Computed values

V16Fe32Al15Si (Im-3m), double counting: fixed, bands: r2scan, kelvin: 600 by r2SCAN+DMFT at 600 K with a fixed double counting, paramagnetic -> PM-state E_gap (DMFT) 0.0 eV
Co4Ni4Pd (#139), double counting: fixed, bands: r2scan, kelvin: 600 by r2SCAN+DMFT at 600 K with a fixed double counting, paramagnetic -> PM-state E_gap (DMFT) 0.0 eV, DMFT long-time local moment along one axis in the paramagnetic state, maximum over sites 0.87 μB, largest equal-time local moment ⟨m_z²⟩^(1/2) from dynamical mean-field theory (DMFT) 1.62 μB